Calculated properties

formula  space group  case  method  remark  electron effective mass [m₀]  experiment
PbZrO3 (lead zirconate)  Amm2, orthorhombic  +1.5% shear strain between [100] and [010]  mBJ  -  0.41  -
Cu3P (copper(I) phosphide)  Pm-3m, cubic  -  WC  -  0.28  -
LuLa2Mg3N3O3  C2/m, monoclinic  -  AM05  -  0.31  -
Ba2BiBr  R-3m  -  r²SCAN+rVV10  -  0.39  -
ULi4K2O6  P-3m1, trigonal  -  HSE06 hybrid DFT  doubtful  2.95  -
MoSe2 (molybdenum diselenide)  P-6m2, hexagonal  at 0.5 GPa  revTPSS  -  0.63  MoSe2 (P63/mmc): electron mass 0.8 m_e (monolayer)
GaAlSe2  P-6m2  -3% biaxial strain in the (0001) plane  r²SCAN+rVV10  doubtful  0.61  -
C6H14N4O4Te2  P-1, triclinic  -  SOGGA11  doubtful  3.85  -
In2ZrI6  R-3  -  HLE17  -  1.87  -
RbB3S5  P1  -  r2SCAN meta-GGA  -  1.09  -
Mg6Hg2S7Se  P3m1, trigonal  -  HSE06 hybrid DFT  -  0.23  -
Au2SrBaS2F2  P4mm, tetragonal  -  vdW-DF2  -  0.31  -